DFT results

Task: estimate the r²SCAN ΔSCF on r²SCAN+rVV10 geometries result for an O atom (bonded to 3 Ga of the surface) of reacted N2O (split into N2 (with no bond to the surface) and O (on Ga)) on clean GaAs(110) surface (surface coverage 0.74 nm⁻²) (remark: its lab check passed, but had no case like this; other products may be lower).
Answer: BE(O 1s) relative to E_vac of the surface prior to adsorption (single-line experimental calibration) 535.09 eV

Q: What does r²SCAN+rVV10 give for a C atom (bonded to 2 H and 2 C; one of 2 alike) of intact adsorbed BuOH on (-111)-oriented monoclinic ZrO2 after surface hydroxylation (4.5 × 10¹⁴ OH/cm² in bridging sites) (surface coverage 0.75 nm⁻²) (remark: a bond of the surface opens)?
A: The length of the shortest carbon–hydrogen bond is 1.09 Å, the maximum bond distance r_max(C–H) is 1.10 Å, the min. C-C bond distance is 1.52 Å, the upper end of the C–C bond-length range is 1.53 Å and the z coordinate relative to the highest non-hydrogen atom of the slab without adsorbate is 2.7 Å.

Q: What does r²SCAN give for Zn-doped SiGe (F-43m, 7.3×10²⁰ cm⁻³, 3.12% of Ge sites substituted) (ordered alloy supercell, periodic charge-neutral doping, pristine r2SCAN lattice constants, SOC not included) (remark: the same calculation in HSE06 missed its lab check)?
A: The calculated doping-induced change in the separation of the host-like conduction and valence band edges is -0.164 eV.

Q: What does TASK give for an O vacancy near the interface of amorphous SiO2 on β-Ga2O3(-201) (2.9 Å into the β-Ga2O3 from interface 1, at a site bonded to 4 Ga) (remark: one site in one model; shallow levels aren't counted)?
A: The lowest-formation-energy charge state, EF at VBM of β-Ga2O3 is 2 e and the stable charge with the Fermi level at the CBM of β-Ga2O3 is -2 e.

Q: What does HSE06 ΔSCF on r²SCAN geometries give for an O atom (neighbours Zn at 1.91 Å (which has 4 O), In at 2.07 Å (5 O), In at 2.15 Å (4 O); 3.46 Å from the defect) at an O vacancy (charge 0; the missing O was bonded to 3 In and 1 Zn; nearest metals In at 1.9 Å, In at 2.2 Å, Zn at 2.5 Å, In at 2.6 Å and Ga at 3.2 Å) in amorphous In-Ga-Zn oxide (In:Ga:Zn = 4:1:1) (remark: not checked against measurements; a learned potential made the glass)?
A: The O 1s core-level shift (CLS) from the mean O binding energy in the pristine film is -0.78 eV.

Task: estimate the rev-vdW-DF2 result for CCHCHC* dissociation into CHCHC* and C* on Pt(111) (remark: this method missed its lab check).
Answer: energy barrier for the surface reaction from the adsorbed initial state 1.83 eV

Q: What does rev-vdW-DF2//r²SCAN+rVV10 give for TMCS adsorbed on a bare GaSb(110) surface (non-dissociative adsorption, θ = 0.63 nm⁻²) (remark: the same calculation in r2SCAN+rVV10 missed its lab check)?
A: The Ead (negative values indicate attraction to the surface) is -0.47 eV.

Q: What does r²SCAN+rVV10 give for the band of the antisymmetric N-H stretch of weakly hydrogen-bonded NH2 bonded to Hf and Si (the lower in wavenumber of 2 such; one mode per cell) at the reacting site before the step N-HfCl(NH2)2* + NH3 → N-Hf(NH2)3* + HCl (earlier: HfCl4 binds at N-H and loses Cl as HCl, then NH3 replaces the grafted group's Cl with NH2, releasing HCl (twice)) on (0001)-oriented β-Si3N4 with 6.0 NH2 and 6.0 NH surface species per nm² (supercell cross-section 1.5 nm²) (remark: not checked against measurements)?
A: The IR intensity per cell with the field normal to the surface is 11 km/mol.

Q: What does HSE06 ΔSCF on r²SCAN+rVV10 geometries give for a surface Hf atom (bonded to 6 O, and to O of the adsorbate; 1.0 Å below the adsorbate-free surface's top heavy atom) beside the adsorbed product of the step O-Hf(NMe2)3* + H2O → O-Hf(NMe2)2(OH)* + HNMe2 (earlier: Hf(NMe2)4 binds at O-H and loses NMe2 as HNMe2) on (001)-oriented monoclinic HfO2 after surface hydroxylation (7.6 × 10¹⁴ OH/cm² in bridging sites) (surface coverage 0.95 nm⁻²) (remark: its lab check passed, but had no case like this; the product may have lower forms; less sure for a transition metal in a compound)?
A: The Hf 4f7/2 core-level shift with respect to the substrate line is -0.06 eV.

Task: estimate the r²SCAN+rVV10 on rev-vdW-DF2 geometries result for an ordered monolayer of the thiol C12H10S (R-SH → RS* + H*, R = biphenyl-4-yl, H* on a surface anion) on pristine (110) surface of rutile TiO2 (molecular coverage 3.49 nm⁻², 2 per periodic cell) (remark: not checked against measurements; sensitive to the slab's thickness).
Answer: energy of reaction per attached molecule starting from the unfunctionalised substrate and the gas (negative if downhill) -1.44 eV

Q: What does PBEsol on r²SCAN geometries give for hafnium-site aluminum in hafnium monocarbide (Fm-3m) (element-rich limits at μi = μi(pure element) or where a vacancy formation energy reaches zero, other compounds neglected) (remark: not checked against measurements)?
A: The solution energy of Al under Hf-rich conditions, relative to bulk Al is 3.24 eV and the solution energy of Al under C-rich conditions, relative to bulk Al is 2.02 eV.

Task: estimate the harmonic transition-state theory on r²SCAN+rVV10//rev-vdW-DF2 result for dissociation of adsorbed NiCl2 into NiCl* and Cl* on Ni-terminated δ-Ni2Si(100) (lattice parameters b < a < c) bearing 9.6 O atoms per nm² (cell cross-section 1.05 nm^2) (remark: the same calculation in rev-vdW-DF2 missed its lab check on clean surfaces' barriers; the layer has a lower arrangement that the search missed; the barrier may be too high, as the path starts above the reactants' lowest state; the surface itself rearranges; the layer rearranges into a higher form than its reference, and a lower one may exist; may include a further rebuilding of the surface; the saddle is mainly another motion than the bond's breaking).
Answer: common logarithm of the reaction probability per surface collision from the gas phase at 300 °C, layer blocking not included 0.0

Task: estimate the r²SCAN+rVV10 result for monolayer In2S3 in the α-In2Se3 structure (at +4% biaxial strain, in a form with sixfold metals and the middle anion off-centre, on the polar form's lattice) (remark: not checked against measurements).
Answer: energy relative to the polar phase 83.38 meV per 5-atom cell

Task: estimate the r²SCAN+rVV10 result for a loss peak (mostly the antisymmetric deformation of CH3 bonded to Si) in the infrared difference spectrum (after less before, reacting groups only, field normal to the surface, 20 cm-1 line width) of the step O-SiMe3* + TiCl4 → O-TiCl3* + SiMe3Cl (earlier: SiMe3(NMe2) binds at O-H and loses NMe2 as HNMe2) on hydroxylated α-Al2O3(0001), with 15.3 bridging OH per nm² (1.4 nm² cell) (remark: such values missed their lab check in r2SCAN+rVV10; the product may have lower forms).
Answer: harmonic frequency 1489 cm-1

Task: estimate the PBEsol result for chlorine on Al sites in the IrAl(110) / Ta-terminated WC-type TaN(0001) coincidence interface (areal solute density 1/1.14 nm⁻², commensurate 9:16 surface cells, θ = 5.9°, ε(TaN) = -0.4%, -4.2%) (remark: not checked against measurements; an idealized interface, with no sites tried inside the TaN).
Answer: solute segregation energy to the energetically preferred site from a substitutional site in bulk IrAl (negative if bound) -1.74 eV

Q: What does r²SCAN+rVV10 give for an N atom (in C2H5N; bonded to 2 C, and to 3 Ta of the surface) of reacted SiMe2(NMe2)2 (split into C4H12NSi (on Ta), C2H5N (on Ta) and H (on Ta)) on bare Ta(110) (coverage 0.81 per nm²) (remark: other products may be lower)?
A: The interatomic distance between bonded N and C atoms is 1.47 Å, the min. N-Ta bond length (to surface) is 2.19 Å, the max. N-Ta bond length (adsorbate-substrate) is 2.57 Å and the z coordinate relative to the highest non-hydrogen atom of the slab without adsorbate is 1.6 Å.

Q: What does r²SCAN+rVV10 on r²SCAN geometries give for an extra molybdenum atom in a low-density model of amorphous SiO2 (charge state q = 0, lowest-energy site per supercell, averaged over supercells) (remark: not checked against measurements; the glass is a bond-switching model)?
A: The heat of solution relative to bulk Mo is 4.73 eV and the insertion energy relative to an isolated Mo atom is -1.26 eV.

Task: estimate the r²SCAN-D4//ωB97X-D3(BJ) result for SiH2I2 + PH3 → PH2SiHI2 + H2 (gas-phase protonolysis).
Answer: heat of reaction ΔH at 298 K -19.5 kJ/mol

Q: What does ωB97M-V//ωB97X-D3(BJ) give for the complex between the products SiF2(NH2)2 and HF of the gas-phase SiF3NH2 + NH3 protolysis (multiplicity = 1) (remark: not checked against measurements)?
A: The ΔH(298 K) relative to separated reactants is 36.9 kJ/mol.

Q: What does r²SCAN+rVV10 on rescaled r²SCAN geometries give for interstitial He in TiAl (P4/mmm) (under 1 bar of He, if no compound forms) (remark: not checked against measurements; run without spin, though r2SCAN would give the crystal moments)?
A: The log10 of the equilibrium concentration of dissolved He in atoms per host atom at 100 °C is -54.6, the log10 of the equilibrium concentration of dissolved He in atoms per host atom at 400 °C is -33.0 and the log10 of the equilibrium concentration of dissolved He in atoms per host atom at 800 °C is -22.9.

Q: What does r²SCAN give for a Ga atom (bonded to 5 O; 3.06 Å from the defect) at interstitial H (charge -1; as a hydroxyl; nearest metals Ga at 2.2 Å, In at 2.6 Å, Ga at 2.8 Å, Ga at 2.8 Å and Ga at 3.1 Å) in amorphous In-Ga-O with In:Ga = 1:5 (remark: not checked against measurements; a learned potential made the glass; metals trap two of the electrons, and in HSE06 such forms are almost never as stable as charge +1; includes a lasting rearrangement of the glass; without the cell's charged background, about 0.2 eV higher per unit of positive charge; with the core hole its sign may differ)?
A: The initial-state Ga 1s core-level binding energy shift relative to the Ga average in the defect-free film is 0.21 eV and the Ga 1s binding energy shift in the initial-state approximation, relative to the same atom without the defect is 0.21 eV.

Task: estimate the r²SCAN result for an O vacancy with added N near the interface of amorphous HfO2 on amorphous InGa3Zn2O8 (1.4 Å into the amorphous InGa3Zn2O8 from interface 1) (remark: one site in one model; the glass itself may hold the carrier; the passivant doesn't stay bonded at the defect; the defect moves or rebonds away from this site; a nearby site is lower; a lower state of another sort isn't counted; includes a wider rearrangement of the stack; an unsure charge correction; its depth differs with its charge; the same calculation in HSE06 missed its lab check).
Answer: (+4/+3) charge transition level above the VBM of amorphous InGa3Zn2O8 1.69 eV

Task: estimate the LAK on r²SCAN geometries result for a Ga atom (bonded to 4 O at 1.81 to 1.91 Å) in amorphous In-Ga-Zn-O (In:Ga:Zn = 3:1:1) (defect-free, melt-quenched sample 5) (remark: such values missed their lab check; a learned potential made the glass).
Answer: C_Q (e²qQ/h) of ⁷¹Ga 19.0 MHz

Task: estimate the rev-vdW-DF2//r²SCAN+rVV10 result for the reaction N-TaCl4* + H → N-TaCl3* + HCl (ligand's removal by a hydrogen atom; following N-H* + TaCl5 → N-TaCl4* + HCl; the grafted Ta is bonded to one N of the surface) on θ-TaN(0001) terminated by a full layer of NH at the sites of the next N layer (periodic surface cell, 0.89 nm²) (remark: not checked against measurements; its electronic state is in doubt; other bonds change too).
Answer: reaction energy from separated reactants to separated products -2.59 eV